* Bi2Te3 (space group R-3m, No. 166), point defect Si_Bi: the study of a defect in HSE06 (with r2SCAN+rVV10's lattice and size correction) donor ionisation energy E_C − E_D calculated with HSE06 0.57 eV, E_A − E_VBM of the defect (HSE06) 0.30 eV, distance of the deepest charge transition level from the closer band edge, calculated with HSE06 0.30 eV
* Ru7Ta (space group P-6m2, No. 187), hafnium dissolved at low concentration: r²SCAN solution energy of Hf relative to its pure element -0.78 eV, enthalpy of solution of Hf at saturation 0.95 eV, misfit volume of Hf 2.2 Å^3
* HgZn3O4 (space group Pmn21): HSE06 theoretical minimum direct band gap 1.23 eV
* Sb3Te (space group Cmcm), (112) surface: r2SCAN+rVV10 specific surface energy 0.34 J/m²
* KF (space group Fm-3m): HSE06 theoretical minimum direct band gap 8.40 eV; vs measured: band gap 11.0 eV
* In3BiS6 (space group P21/m, No. 11): the study of doping limits (r2SCAN+rVV10, against HSE06's band edges) VBM-referenced Fermi energy at the hole-doping limit 0.79 eV, n-type doping limit below the conduction band minimum 0.41 eV
* clinopyroxene ZnCaGe2O6: r2SCAN+U, scaled to measurement Mn²⁺ luminescence energy from r2SCAN+U 1.84 eV
* orthorhombic InLaO3 (space group Pnma, No. 62): G0W0 from r2SCAN bandgap calculated with G0W0 4.78 eV
* RhMg2Ca (space group Pnma, No. 62), (101) face: r²SCAN work function Φ 2.54 eV
* CaSmGa (space group P63/mmc), (10-13) surface: r²SCAN specific surface energy 0.94 J/m²
* ThSiS (space group I4/mmm, No. 139), (001) face: r²SCAN work function Φ 4.17 eV
* CaPb23O24 (space group Amm2), (001) surface: r2SCAN+rVV10 specific surface energy 0.20 J/m²
* MgBiO3 (space group R3, No. 146): HSE06 theoretical bandgap energy 2.16 eV
* Lu2Se (space group P63/mmc, No. 194), (10-10) face: r²SCAN work function Φ 3.74 eV
* AlInRaSe4 (space group P4/nbm, No. 125): r2SCAN+rVV10 net magnetization 0.00 μB/atom
* AuTm (space group Cmcm, No. 63): r²SCAN theoretical density 13.49 g/cc, energy above the lowest-energy combination of other phases -97 meV atom⁻¹, electronic density of states at the Fermi level N(E_F) 0.67 per eV per atom